Calculated properties

Task: estimate the GGA-PBE result for LiC in Immm (+1.5% uniaxial strain along [001]).
Answer: longest Li–X distance (X = first-shell neighbor) 2.600 Å and average lateral strain -0.210 %

Task: estimate the GGA-PBE result for AgLiGeS3 in P21 (-1% isotropic strain within the (001) plane).
Answer: longest Li–X distance (X = first-shell neighbor) 2.522 Å and strain perpendicular to the (001) plane 0.950 %

Task: estimate the GGA-PBE result for low-temperature Li3AsO4 (+0.5% isotropic strain within the (001) plane).
Answer: longest Li–X distance (X = first-shell neighbor) 2.035 Å and strain perpendicular to the (001) plane -0.290 %

Task: estimate the GGA-PBEsol result for Li4H4SeSO10 in P1 (uniaxially strained by +1% along [100]).
Answer: longest Li–X distance (X = first-shell neighbor) 1.990 Å and average lateral strain -0.239 %

Task: estimate the GGA-PBE result for monoclinic ZrLi2O3 in C2/c (-1.5% isotropic strain within the (001) plane).
Answer: longest Li–X distance (X = first-shell neighbor) 2.376 Å and strain perpendicular to the (001) plane 0.615 %

Q: What does DFT-LDA give for NbFeLiO4 in Imma (uniaxially strained by +1.2% along [100])?
A: The longest Li–X distance (X = first-shell neighbor) is 1.985 Å and the average lateral strain is -0.366 %.

Task: estimate the GGA-PBE result for Li2GaAlO4 in C2221.
Answer: longest Li–X distance (X = first-shell neighbor) 2.063 Å

Q: What does GGA-PBEsol give for NbLiO3 in Pna21 (-1.2% isotropic strain within the (001) plane)?
A: The longest Li–X distance (X = first-shell neighbor) is 2.369 Å and the strain perpendicular to the (001) plane is 0.685 %.

Task: estimate the r2SCAN meta-GGA result for V4BiLiO12 in P-1.
Answer: longest Li–X distance (X = first-shell neighbor) 2.251 Å

Q: What does GGA-PBE give for Pd7Pt7Li2 in Cm (-0.8% isotropic strain within the (010) plane)?
A: The longest Li–X distance (X = first-shell neighbor) is 2.782 Å and the strain perpendicular to the (010) plane is 0.737 %.

Q: What does GGA-PBE give for monoclinic YLiO2 (+1.2% isotropic strain within the (001) plane)?
A: The longest Li–X distance (X = first-shell neighbor) is 2.021 Å and the strain perpendicular to the (001) plane is -1.048 %.

Q: What does GGA-PBE give for LiCsH4SO5 in Cm (-1.5% isotropic strain within the (001) plane)?
A: The longest Li–X distance (X = first-shell neighbor) is 1.982 Å and the strain perpendicular to the (001) plane is 1.402 %.

Q: What does GGA-PBEsol give for LiBi in P4/mmm (+1.6% uniaxial strain along [100])?
A: The longest Li–X distance (X = first-shell neighbor) is 3.383 Å.

Q: What does GGA-PBE give for Li3SbNi2O6 in C2/c (+1.5% isotropic strain within the (100) plane)?
A: The longest Li–X distance (X = first-shell neighbor) is 2.281 Å and the strain perpendicular to the (100) plane is -0.828 %.

Task: estimate the GGA-PBEsol result for LiCrPBr in P3m1 (+4.5% biaxial strain in the (0001) plane) (remark: doubtful).
Answer: longest Li–X distance (X = first-shell neighbor) 2.796 Å